First-principles data

formula	symmetry	system	method	remark	result	experimental value
Zr₂Hf₄SiGeO₁₆	P4̄m2	-	r²SCAN	-	hole effective mass (harmonic mean over directions) 3.007 m₀	-
Hf₆CN₅	P3̄m1	+1% uniaxial strain along [1-100], other dimensions held	r²SCAN+rVV10	-	density of electronic states g(E) within roughly 0.4 eV on either side of the Fermi level 0.265 states/eV per atom	-
GaCu₂ScO₄	C2/m	-	r²SCAN	-	calculated band gap Eg 1.6 eV	-
PbSiGe₂	Pmm2	-	GGA-PBE	-	longest center-to-vertex distance in the Pb coordination polyhedron 2.721 angstrom	-
niobium(V) oxide	Cmmm	+2% uniaxial strain along [001]	HSE06@PBE	-	calculated band gap Eg 3.3 eV	Nb2O5 (phase not stated): band gap 3.4 eV (n-type)
AlIn₃Cu₄O₈	C2/m	-	vdW-DF-cx	doubtful	hole effective mass (harmonic mean over directions) 3.810 m₀	-
Ru2Si	Pnma	on the lattice of Co2Si	GGA-PBEsol	-	avg. NN distance rNN 2.264 angstrom; average nearest-neighbor distance at the 13-coordinate Ru site 2.490 angstrom	-
Ti2Si3C5	P3m1	-0.5% uniaxial strain along [0001]	HSE	doubtful: the step to a band edge, which was taken from another method's bands, may not hold here	calculated band gap Eg 2.0 eV	-
NbBiLi₂O₆	R3̄	-	PET-OMAD-S (machine-learned potential)	-	cell volume per atom 11 Å³ per atom	-
Ti₂ZrHfSi₄	Pm	-1% biaxial strain in the (001) plane	GGA-PBEsol	-	density of electronic states g(E) within roughly 0.2 eV on either side of the Fermi level 0.303 states/eV per atom	-
TaCrS₄	P6̄m2	-	GGA-PBE	doubtful: it includes the strain energy of another functional's geometry	E_form -0.8 eV atom⁻¹	-
GaIn₂SeS₃	P3m1	at 6 GPa	PBE+D3(BJ)	-	cell volume per atom 22 Å³ per atom	-